Simulation summary

| crystal | system | theory | remark | VDE of the anion [eV] |
|---|---|---|---|---|
| gaseous HfMeF | name: fluoro(methyl)hafnium | B2GP-PLYP-D3(BJ)//ωB97X-D3(BJ) | not checked against measurements | 0.66 |